DFT results

r2SCAN+rVV10 gives SrAl₂Si₃S₁₀ (P4/mcc) a crystallographic density Dx of 2.29 g/cm^3, a formation energy ΔEcp relative to the most competing phases of 36 meV per atom and a cohesive energy per atom of 4.55 eV/atom. GGA-PBEsol gives CuAg5Zn4Al2 (Pmm2) a crystallographic density Dx of 8.47 g/cm^3, a formation energy ΔEcp relative to the most competing phases of 41 meV per atom and a DOS(EF) of 0.26 per eV per atom. HSE predicts that h-BN-type MgO has a HSE06 Fermi surface complexity factor for electrons of 1, a HSE06 conduction-band effective mass in the light-mass direction of 0.36 m_0, a maximum eigenvalue of the electron effective mass tensor at the HSE06 level of 0.42 m_0, an assured Nv*K* for electrons (HSE06) of 1 and an assured electron density-of-states effective mass (HSE06) of 0.38 m_0. r²SCAN gives CrB₂(101̄1) (R3̄m) a WF of 4.66 eV. In experiments on CrB2 (P6/mmm), the work function is 3.36 eV (thermionic constant term, thermionic emission). r2SCAN+U+rVV10 predicts that Cu3PdSi4O12 (Pmma) has a net spin moment of 0.00 Bohr magnetons per atom. r²SCAN predicts that Ti₂CO (R3̄m) has a weighted surface energy of the Wulff shape of 1.68 J/m2, a dominant facet family's share of the equilibrium crystal shape (ECS) area of 83 %, an equilibrium crystal shape (ECS) flatness of 1.19, an elongation of the equilibrium crystal shape of 1, a Wulff shape sphericity Ψ of 0.84 and a formation energy at a particle size of 5 nm of -1.807 eV/atom. r²SCAN predicts that LiCa₇Mg₁₆F₄₈ (P1) has a crystallographic density Dx of 2.84 g/cm^3, a formation energy ΔEcp relative to the most competing phases of 59 meV per atom and a cohesive energy per atom of 5.02 eV/atom. r²SCAN predicts that CaZn₃Al₂ (P6/mmm) has a ΔHf of -0.24 eV/atom.